{"formula": "a-InGaZnO4 model prepared by cooling at 270 K/ps", "case": "O atom (bonded to 2 In and 2 Ga; to 2 In and 1 Ga without the defect; 2.66 Å from the defect) at an O vacancy holding one H (charge -1; as H on metal; the missing O was bonded to 2 In, 1 Ga and 1 Zn; nearest metals In at 1.9 Å, Ga at 1.9 Å, Zn at 2.0 Å, In at 2.7 Å and Ga at 3.6 Å)", "xc": "LAK on r2SCAN geometries", "remark": "such values missed their lab check; a learned potential made the glass; it may ionize in a larger cell; metals trap two of the electrons, and in HSE06 such forms are almost never as stable as charge +1", "C_Q(¹⁷O) [MHz]": -2.10}